Calculated properties

Within PBE, orthorhombic Cd2Mg2SSeTe2 in No. 25 (biaxially strained by +1% in the (001) plane) is found to have an average electron effective mass of 0.14 m_0. rhombohedral SnSi6C7 in No. 160 was studied in PBE, where its directional harmonic mean hole mass ⟨1/m_h*⟩⁻¹ equals 0.619 m_0. Within Stillinger-Weber (force field), trigonal Cd8SSe4Te3 in No. 156 (biaxially strained by +1% in the (0001) plane) is found to have a strain energy per atom of 1.773 meV atom⁻¹ and a direction-averaged in-plane stress σ_ip (positive for tension) of 0.956 GPa. Within PBE+D3(BJ), orthorhombic MoWNb2S8 in No. 25 (biaxially strained by +2% in the (010) plane, cell otherwise fixed) is found to have a near-Fermi-level density of states (DOS, window half-width ≈ 0.4 eV) of 0.427 states/eV per atom, a strain energy per atom of 11.29 meV atom⁻¹ and a direction-averaged in-plane stress σ_ip (positive for tension) of 4.825 GPa. Within PET-MAD-S 1.6 (machine-learned potential), orthorhombic ordered Sn0.5Ge0.5 in No. 44 (biaxially strained by -1.2% in the (100) plane) is found to have a strain energy per atom of 2.633 meV atom⁻¹ and a direction-averaged in-plane stress σ_ip (positive for tension) of -1.196 GPa. Within LDA, tetragonal SnZr2HfO8 in No. 82 (remark: doubtful: it includes the strain energy of another functional's geometry) is found to have a formation energy of -3.44 eV per atom. orthorhombic Co2ReMoP2 in No. 31 was studied in PET-OMat-S (machine-learned potential), where its Hill-averaged shear modulus G_H equals 122.0 GPa and its Hill-averaged Young's modulus equals 315.0 GPa. Within HSE06, a sheet of WMoO6 (remark: doubtful) is found to have an IP of 9.81 eV.